Computed values

SnSi3Ge4 (I-42m) | HSE03 | calculated band gap: 0.9 eV
Sn3GeO8 (C2/m), neutral Ge-on-Sn antisite (site 1 of 2), 36-atom cell, from the pure elements | MACE-MPA-0 (machine-learned potential) | defect formation energy: 0.4 eV
AgLiS (Cmcm) | DFT (LDA) | V/N: 17 A^3/atom
wurtzite GaN (P63mc), (10-10) surface, 8.3 Å film | Tersoff (force field) | specific surface energy: 1.8 J m-2